Computed values

According to G0W0@ωB97X-D3(BJ)//ωB97X-D3(BJ), gaseous SiH(OH)2 (name: hydridodihydroxosilicon) (remark: not checked against measurements) has an ionisation energy of occupied level 1, counted from the highest, degenerate levels grouped of 8.4 eV, an ionisation energy of occupied level 2, counted from the highest, degenerate levels grouped of 12.4 eV, an ionisation energy of occupied level 3, counted from the highest, degenerate levels grouped of 12.7 eV, an ionisation energy of occupied level 4, counted from the highest, degenerate levels grouped of 13.1 eV, an ionisation energy of occupied level 5, counted from the highest, degenerate levels grouped of 13.2 eV and an ionisation energy of occupied level 6, counted from the highest, degenerate levels grouped of 13.7 eV.